According to r2SCAN molecular dynamics, a recoiling Mo atom in moly disulfide (MoS2) (2H, bonded to 6 S, 150-atom periodic cell, 0 K, lattice optimised with r2SCAN+rVV10, four-index PKA direction [-1 0.5 0.5 0.29], 24° from the closest bond, path 1.0 Å from the S atom lying 2.2 Å ahead, ER = 20.6 eV (single run)) has a distance of the struck atom from its site (at 67.62 fs) of 2.28 Å, a distance of the struck atom from its site (at 102.42 fs) of 2.75 Å, a distance of the struck atom from its site (at 152.73 fs) of 3.25 Å, a distance of the struck atom from its site (at 228.21 fs) of 3.51 Å, a distance of the struck atom from its site (at 339.54 fs) of 3.46 Å and a distance of the struck atom from its site (at 509.41 fs) of 3.06 Å. According to r2SCAN molecular dynamics, a recoiling O atom in indium gallium zinc oxide (InGaZnO4) (layered Ga/Zn-ordered structure (b < a < c), PKA bonded to 2 Ga and 2 Zn, 182-atom supercell at 0 K, recoil along [0.08 1 0.03], 40° from aiming at a bonded neighbour, passing 0.6 Å from the O atom 3.2 Å ahead, one trajectory after a 17.2 eV recoil) (remark: may be off, as a trajectory didn't conserve energy well) has a distance of the struck atom from its site (at 28.32 fs) of 2.41 Å, a distance of the struck atom from its site (at 42.61 fs) of 2.29 Å, a distance of the struck atom from its site (at 64.23 fs) of 2.75 Å, a distance of the struck atom from its site (at 93.38 fs) of 2.49 Å, a distance of the struck atom from its site (at 141.9 fs) of 2.79 Å and a distance of the struck atom from its site (at 207.67 fs) of 3.41 Å. According to r2SCAN molecular dynamics, a recoiling Te atom in Sb2Te3 (tetradymite structure, bonded to 3 Sb, 140-atom cell at 0 K, at r2SCAN+rVV10's lattice, kicked along [0.93 -1 0.07 0.06], 19° from pointing at a bonded neighbour, on a line that passes 1.0 Å from the Sb atom 2.8 Å ahead, one trajectory after a recoil of 18.8 eV) has a distance of the struck atom from its site (at 78.15 fs) of 2.21 Å, a distance of the struck atom from its site (at 116.8 fs) of 2.81 Å, a distance of the struck atom from its site (at 176.03 fs) of 3.45 Å, a distance of the struck atom from its site (at 263.9 fs) of 3.78 Å, a distance of the struck atom from its site (at 391.4 fs) of 4.22 Å and a distance of the struck atom from its site (at 586.4 fs) of 4.11 Å. At the r2SCAN molecular dynamics level, a recoiling O atom in Si2N2O (sinoite structure, axes c < b < a, bonded to 2 Si, 200-atom cell at 0 K, kicked along [-0.39 1 -0.21], 48° from pointing at a bonded neighbour, on a line that passes 0.6 Å from the N atom 2.6 Å ahead, one trajectory after a recoil of 22.6 eV) shows a distance of the struck atom from its site (at 27.6 fs) of 3.04 Å, a distance of the struck atom from its site (at 41.95 fs) of 4.01 Å, a distance of the struck atom from its site (at 63.44 fs) of 4.61 Å, a distance of the struck atom from its site (at 92.28 fs) of 5.05 Å, a distance of the struck atom from its site (at 138.72 fs) of 5.32 Å and a distance of the struck atom from its site (at 210.78 fs) of 5.49 Å.